Calculated properties

the reaction CCHCH(O)CHC* → CCHCHCHC* + O* on Ir(111) was studied in rev-vdW-DF2 (remark: this method missed its lab check), where its activation barrier relative to the adsorbed reactant equals 0.54 eV. Within rev-vdW-DF2, the reaction SiCl2N(C(CH3)(NCH(CH3)2))(CH(CH3)2)* → iPr-amd* + SiCl2* on Co/Si-terminated CoSi2(110) (iPr-amd: N,N'-diisopropylacetamidinate) (remark: this method missed its lab check) is found to have an activation barrier relative to the adsorbed reactant of 0.35 eV. Within optB88-vdW//rev-vdW-DF2, *CH3CH2CH3 → *CH3CHCH3 + *H on C54-TiSi2(111) (Si-terminated) (remark: the same calculation in rev-vdW-DF2 missed its lab check) is found to have an activation barrier relative to the adsorbed reactant of 1.52 eV and a transition-state energy relative to the gas-phase reactant of 1.15 eV. CH2CH2OH(ads) → CHCH2OH(ads) + H(ads) on the Co(0001) surface was studied in RPBE//rev-vdW-DF2, where its activation barrier relative to the adsorbed reactant equals 0.54 eV. scission of surface-bound COOH into surface-bound CO and OH on Mo(321) was studied in rev-vdW-DF2 (remark: this method missed its lab check), where its activation barrier relative to the adsorbed reactant equals 0.47 eV. the loss of one F atom from adsorbed PF3 to the Ni/Si-terminated NiSi(111) surface, leaving PF2* and F* was studied in r2SCAN+rVV10//rev-vdW-DF2 (remark: the same calculation in rev-vdW-DF2 missed its lab check), where its activation barrier relative to the adsorbed reactant equals 0.76 eV and its transition-state energy relative to the gas-phase reactant equals -0.39 eV. Within optB88-vdW//rev-vdW-DF2, Ru–O bond scission of RuO* to Ru* + O* over Ru(10-11) (remark: the same calculation in rev-vdW-DF2 missed its lab check) is found to have an activation barrier relative to the adsorbed reactant of 0.21 eV. the reaction Al(N(CH3)2)(hfac)* → Al(hfac)* + N(CH3)2* on Al-terminated θ-CuAl2(001) (hfac: hexafluoroacetylacetonate) was studied in rev-vdW-DF2 (remark: this method missed its lab check; the barrier may be far too high, as the path may not begin at the reactant's lowest pose), where its activation barrier relative to the adsorbed reactant equals 1.33 eV. Within r2SCAN+rVV10//rev-vdW-DF2, CH3F_ad → CH3_ad + F_ad on PtSi (011) (Si-terminated, axes b < a < c) (remark: the same calculation in rev-vdW-DF2 missed its lab check) is found to have an activation barrier relative to the adsorbed reactant of 0.24 eV and a transition-state energy relative to the gas-phase reactant of 0.00 eV. splitting of chemisorbed CH2CC into adsorbed CHCC and a hydrogen adatom on Si-terminated NiSi2(111) was studied in rev-vdW-DF2 (remark: this method missed its lab check), where its activation barrier relative to the adsorbed reactant equals 1.60 eV. Within optB88-vdW//rev-vdW-DF2, the loss of one H atom from adsorbed NH3 to the Co/Si-terminated CoSi(100) surface, leaving NH2* and H* (remark: the same calculation in rev-vdW-DF2 missed its lab check) is found to have an activation barrier relative to the adsorbed reactant of 1.24 eV and a transition-state energy relative to the gas-phase reactant of 0.02 eV. Within r2SCAN+rVV10//rev-vdW-DF2, CH3N* → CH3* + N* on Si-terminated HfSi(210) (b < c < a) (remark: the same calculation in rev-vdW-DF2 missed its lab check) is found to have an activation barrier relative to the adsorbed reactant of 1.79 eV. Within optB88-vdW//rev-vdW-DF2, scission of surface-bound CH3C(C)NC(CH3)NC(CH2)CH2 into surface-bound CH3C(N)NC(CH2)CH2 and CH3CC on Cu(111) (remark: the same calculation in rev-vdW-DF2 missed its lab check) is found to have an activation barrier relative to the adsorbed reactant of 0.97 eV. Within RPBE//rev-vdW-DF2, RhCl(CO)2(a) → RhCl(CO)(a) + CO(a) on oxygen-precovered rhodium (111) at 6.0 O nm⁻² (1.01 nm² cell) (remark: the barrier may be too high, as the path starts above the reactants' lowest state) is found to have an activation barrier relative to the adsorbed reactant of 0.67 eV, a transition-state energy relative to the gas-phase reactant of -0.36 eV and a change in transition-state energy from the clean surface, with both energies relative to the gas of 1.30 eV. Within optB88-vdW//rev-vdW-DF2, the reaction Ta(HBr)(NH)Br2* → Ta(NH)Br2* + HBr* on N-terminated ε-TaN(10-11) (remark: the same calculation in rev-vdW-DF2 missed its lab check) is found to have an activation barrier relative to the adsorbed reactant of 0.38 eV. the reaction CH3C(CH)CH2* → CH3C(CH)CH* + H* on Al/Ni-terminated NiAl(110) was studied in r2SCAN+rVV10//rev-vdW-DF2 (remark: the same calculation in rev-vdW-DF2 missed its lab check), where its activation barrier relative to the adsorbed reactant equals 0.66 eV.